DFT results

## surface-hydroxylated m-HfO2(-111) (2.3 OH_t and 2.3 OH_br per nm²), O atom (bonded to C and Ti, and to Hf of the surface; one of 3 alike) of intact adsorbed Ti(OMe)4, adsorbed at an areal density of 0.76/nm²
r²SCAN+rVV10 results
remark: a bond of the surface opens
bond length d(O-C): 1.43 Å
bond length d(O-Ti): 1.91 Å
O(adsorbate)-Hf(surface) bond distance: 2.21 Å
height z (z = 0 at the top heavy atom of the adsorbate-free surface): 0.5 Å

## bare (110)-oriented tungsten surface, O atom (in C3NiO3; bonded to C, and to W of the surface; one of 2 alike) of the adsorbed product of the step Ni(CO)4 → Ni(CO)3* + CO*, adsorbed at an areal density of 0.88/nm²
r²SCAN+rVV10 results
remark: the product may have lower forms
bond length d(O-C): 1.31 Å
O(adsorbate)-W(surface) bond distance: 2.07 Å
height z (z = 0 at the top heavy atom of the adsorbate-free surface): 2.1 Å